DFT results

formula & system & method & remark & ²⁵Mg quadrupolar coupling constant C$_Q$ [MHz] & N↑ − N↓ in the atom's Voronoi cell [electrons] \\
\hline
magnesia (MgO) & vacancy–B defect pair ($\mathrm{Va_{Mg}}$–$\mathrm{B_{Mg}}$), charge 0, spin 1/2, about Cs symmetry, nucleus: Mg with 6 O at 2.03 to 2.14 Å, 2.14 Å from the atom with the most spin, mean of 2 alike, the lower in isotropic coupling's size of 2 such & r2SCAN on HSE06 geometries & HSE06, which gave the structure, may spread the hole too far & -4.34 & -0.004 \\